[r²SCAN] ordered Zr0.5Ti0.5Si in P21/m: shortest distance from Ti to another atom = 2.607 Å
[GGA-PBEsol] tantalum diarsenide (TaAs2) in C2/m: volume = 17.7 Å³ per atom
[r2SCAN+D3(BJ)] 2H-tungsten disulfide in P63/mmc, +2.4% shear strain between [0001] and [11-20]: energy relative to the unstrained cell = 0.556 meV/atom, shear stress = 0.400 GPa
[PET-MAD-S 1.6 (machine-learned potential)] HfRu2B2 in I4/mmm, at 4 GPa (remark: without LO-TO splitting): highest zone-center phonon frequency = 523 cm⁻¹